First-principles data

PbNb2O2F8 in P-1
functional: rev-vdW-DF2
m$_h$* (harmonic average over directions): 1.768 m0

MgHgZn3Te5 in Imm2
functional: DFT-r2SCAN
m$_h$* (harmonic average over directions): 0.254 m0

Li$_{10}$Zn$_4$O$_9$ in P4$_2$/nmc, under biaxial strain of +0.5% in the (001) plane
functional: SG4
m$_h$* (harmonic average over directions): 1.706 m0

C$_3$H$_6$CrN$_2$O$_6$ in P2$_1$/m, under biaxial strain of -1.5% in the (001) plane
functional: DFT-r2SCAN
remark: doubtful
m$_h$* (harmonic average over directions): 4.791 m0

TlInB$_2$O$_6$ in R$\bar{3}$, under biaxial strain of -1% in the (11$\bar{2}$0) plane
functional: DFT (LDA)
m$_h$* (harmonic average over directions): 1.346 m0
strain energy E$_s$: 1.586 meV atom⁻¹
mean in-plane normal stress in the tension-positive convention: -2.376 GPa

C$_{10}$H$_4$Br$_4$N$_2$ in Cc, at p = 4 GPa
functional: r²SCAN+D3(BJ)
remark: doubtful
m$_h$* (harmonic average over directions): 5.216 m0

BaZrHf2O7 in C2
functional: DFT-PBEsol
m$_h$* (harmonic average over directions): 2.105 m0
VRH shear modulus G: 67.80 GPa
E$_{VRH}$: 177.3 GPa
Poisson's ratio (Voigt–Reuss–Hill average): 0.307
v$_L$ (polycrystal): 5.503 km s⁻¹

CdPbHg$_4$Se$_2$Te$_4$ in C2
functional: DFT-PBEsol
m$_h$* (harmonic average over directions): 0.504 m0

SnSi$_5$C$_6$ in R3
functional: DFT-r2SCAN
m$_h$* (harmonic average over directions): 0.630 m0

C9H5N in P-1, +1.5% biaxial strain in the (001) plane, other dimensions held
functional: r²SCAN+rVV10
m$_h$* (harmonic average over directions): 2.886 m0
strain energy E$_s$: 0.327 meV atom⁻¹
mean in-plane normal stress in the tension-positive convention: 0.311 GPa

C$_6$N$_6$O$_3$ in P2$_1$, biaxially strained by +2.25% in the (001) plane, cell otherwise fixed
functional: r²SCAN+D3(BJ)
remark: doubtful
m$_h$* (harmonic average over directions): 6.609 m0

ordered GeSe$_{0.5}$Te$_{0.5}$, ultrathin sheet
functional: MS0
remark: doubtful: the cell isn't fully relaxed
m$_h$* (harmonic average over directions): 0.150 m0